First-principles data

Formula & Space group & Functional & Compression modulus [GPa] \\
\hline
ScMo$_2$S$_4$Cl$_3$ & P312, #149 & r²SCAN+rVV10 & 35 \\
Ba11InSb3As6 & Iba2 & DFT-r2SCAN & 27 \\
Nb$_3$S$_4$ & P6$_3$/m, #176 & DFT-r2SCAN & 94 \\
Sc$_3$Hf$_3$Os$_4$Ir$_2$ & Pmm2, #25 & DFT-r2SCAN & 207 \\
GaAlGeSiAs$_2$ & P3m1, #156 & DFT-r2SCAN & 76 \\
Sn$_6$SiO$_8$ & F-43m, #216 & DFT-r2SCAN & 43 \\
NH$_4$In$_4$IBr$_4$ & P-4, #81 & r²SCAN+rVV10 & 18 \\
indium monoxide & R-3m, #166 & DFT-PBEsol & 113 \\